DFT-r2SCAN run on TiVAl2 (I4/mmm) finished: wavenumber of the lowest-lying optical phonon at the Brillouin zone centre (negative if imaginary) = 165.2 cm^-1, phonon resistivity ρph perpendicular to c at T = 300 K = 18.27 μΩ-cm, c-axis electron-phonon resistivity at 300 K = 20.79 μΩ-cm, electron-phonon coupling strength λ = 0.336, electron mean free path at 300 K = 7.087 nm
CHGNet 0.3.0 (machine-learned potential) run on ordered Ta₂.₅Nb₀.₅C₂ (P4/m) finished: wavenumber of the lowest-lying optical phonon at the Brillouin zone centre (negative if imaginary) = 33.81 cm^-1
MACE-MPA-0 (machine-learned potential) run on NiSn₄ (I4/mmm), (001) in-plane biaxial strain of -1.2% finished: wavenumber of the lowest-lying optical phonon at the Brillouin zone centre (negative if imaginary) = 26.43 cm^-1
DFT-HSE06 run on Sc₂YAl₂N₅ (R3m), (0001) in-plane biaxial strain of -1.5% finished: wavenumber of the lowest-lying optical phonon at the Brillouin zone centre (negative if imaginary) = 116.5 cm^-1